Simulation summary

Crystal & Space group & Functional & Lowest optical phonon frequency at Γ (imaginary shown as negative) [1/cm] \\
\hline
monoclinic ZrGeSi$_4$N$_8$ & Pm, no. 6 & GFN1-xTB (tight binding) & 74.93 \\
Ge3C & P-6m2 & MACE-MPA-0 (machine-learned potential) & 49.30 \\